Calculated properties

Q: What does HSE06 give for a selenium–tellurium defect pair (Se_Si–Te_Si) in diamond cubic Si in Fd-3m, No. 227 (minimum-energy configuration at every charge state)?
A: The charge-state transition level (0/+) referenced to the VBM is 1.04 eV, the pressure coefficient of the (+1/0) charge transition level with respect to the valence band edge is -12 meV/GPa and the pressure coefficient of the energy separation from the (+1/0) level up to the CBM is -6 meV/GPa.

Task: estimate the DD-r2SCAN result for C on O's site next to La on Hf's site in monoclinic HfO2 in P21/c (on the O site with 3 Hf neighbours at a mean 2.08 Å, net spin 1 μB at charge +2 and 2 μB at charge +1, in a metastable form at charge +2) (remark: it has rearranged away from the named sites; one charge is never the lowest (negative U)).
Answer: charge-state transition level (+/2+) referenced to the VBM 2.69 eV and charge-state transition level (+/2+) under the CBM 3.89 eV

Task: estimate the DD-r2SCAN result for a nitrogen–oxygen defect pair (N_C–O_C) in 4H-CSi (C h site and C k site, spin polarization 1 μB at q=0, 0 μB at q=-1, metastable atomic arrangement at q=-1) (remark: one charge is never the lowest (negative U)).
Answer: charge-state transition level (−/0) referenced to the VBM 3.28 eV and charge-state transition level (−/0) under the CBM 0.22 eV

Task: estimate the HSE06 result for a substitutional aluminum impurity at the lanthanum site in hexagonal La2O3 in P-3m1, No. 164 (remark: r2SCAN misplaces the host's 4f levels; the host's gap may be too narrow).
Answer: charge-state transition level (−/0) referenced to the VBM 4.81 eV and charge-state transition level (−/0) under the CBM 0.43 eV

Q: What does HSE06 + a hydrogenic model with r2SCAN's band mass give for lithium in an interstitial position in cubic AlSb (remark: a lower state may be missing; spin-orbit coupling matters here, and is left out; this method missed its lab check)?
A: The charge-state transition level (0/+) referenced to the VBM is 1.72 eV and the charge-state transition level (0/+) under the CBM is 0.03 eV.

Q: What does r2SCAN give for an excess Ag atom in non-crystalline Si4O5N2 (averaged over cells with only the lowest-energy site of each counted) (remark: not checked against measurements; a learned potential made the glass; charge or spin leaves the guest in some cells; inside a band)?
A: The charge-state transition level (+/2+) referenced to the VBM is -0.68 eV.

Q: What does G₀W₀@r2SCAN + r2SCAN relaxation energies give for a substitutional palladium impurity at the silicon site in CN4Si2 in Aea2, No. 41 (remark: less sure for a partly filled d or f shell; the host's gap may be too narrow; a doubtful quasiparticle; not converged with the cell's size; not checked against measurements)?
A: The charge-state transition level (0/+) referenced to the VBM is 1.18 eV.

Q: What does HSE06 give for an yttrium–vacancy defect pair (Y_Al–V_O) in α-Al2O3 in R-3c, No. 167 (M_tot = 1 μ_B at q = -1, M_tot = 0 μ_B at q = -2) (remark: the spin is unsure)?
A: The charge-state transition level (2−/−) referenced to the VBM is 7.80 eV and the charge-state transition level (2−/−) under the CBM is 0.31 eV.

Q: What does r2SCAN with HSE06 band edges give for W on Zn's site in MgZn7Se8 in F-43m (an ordered alloy, on the 4b site with 4 Se neighbours at a mean 2.47 Å) (remark: spin-orbit coupling matters here, and is left out; less sure for a partly filled d or f shell; the host's gap may be too narrow)?
A: The charge-state transition level (+/2+) referenced to the VBM is 1.38 eV, the charge-state transition level (+/2+) under the CBM is 1.12 eV, the charge-state transition level (0/+) referenced to the VBM is 2.02 eV and the charge-state transition level (0/+) under the CBM is 0.48 eV.

Q: What does DD-RSH-CAM + a hydrogenic model with r2SCAN's band mass give for a substitutional strontium impurity at the bismuth site in rhombohedral Bi2Te3 (remark: spin-orbit coupling matters here, and is left out; this method missed its lab check)?
A: The charge-state transition level (−/0) referenced to the VBM is 0.00 eV and the charge-state transition level (−/0) under the CBM is 0.70 eV.

Q: What does r2SCAN with HSE06 band edges give for a substitutional gold impurity at the aluminum site in luzonite AlAs4Ga3 in P-43m, No. 215 (chemically ordered alloy) (remark: spin-orbit coupling matters here, and is left out; less sure for a partly filled d or f shell)?
A: The charge-state transition level (2−/−) referenced to the VBM is 0.87 eV and the charge-state transition level (2−/−) under the CBM is 0.81 eV.

Task: estimate the DD-r2SCAN result for a substitutional palladium impurity at the tin site in rutile O2Sn in P4_2/mnm, No. 136 (M_tot = 1 μ_B at q = +1, M_tot = 0 μ_B at q = 0).
Answer: charge-state transition level (0/+) referenced to the VBM 0.85 eV and charge-state transition level (0/+) under the CBM 3.14 eV

Task: estimate the DD-RSH-CAM result for a substitutional germanium impurity at the sulfur site in galena (PbS) in Fm-3m, No. 225 (remark: spin-orbit coupling matters here, and is left out; a lower state may be missing; this method missed its lab check).
Answer: charge-state transition level (2−/−) referenced to the VBM 0.10 eV and charge-state transition level (2−/−) under the CBM 0.49 eV

Task: estimate the DD-r2SCAN result for Li on Ga's site next to Zn on Ga's site in wurtzite GaN in P63mc (net spin 2 μB at charge -1 and 1 μB at charge -2) (remark: the pair isn't bound at some charges).
Answer: charge-state transition level (2−/−) referenced to the VBM 1.31 eV and charge-state transition level (2−/−) under the CBM 2.38 eV

Task: estimate the r2SCAN+rVV10 on r2SCAN geometries result for an extra Au atom in amorphous Al2O3 (mean over cells' lowest sites) (remark: not checked against measurements; a learned potential made the glass).
Answer: charge-state transition level (+/3+) referenced to the VBM 0.16 eV and charge-state transition level (−/+) referenced to the VBM 2.25 eV

Q: What does r2SCAN give for a calcium–calcium defect pair (Ca_Al–Ca_Al) in wurtzite AlN in P6_3mc, No. 186 (minimum-energy configuration at every charge state) (remark: not checked against measurements)?
A: The charge-state transition level (−/0) referenced to the VBM is 0.59 eV, the pressure coefficient of the (0/-1) charge transition level with respect to the valence band edge is 4 meV/GPa and the pressure coefficient of the energy separation from the (0/-1) level up to the CBM is 38 meV/GPa.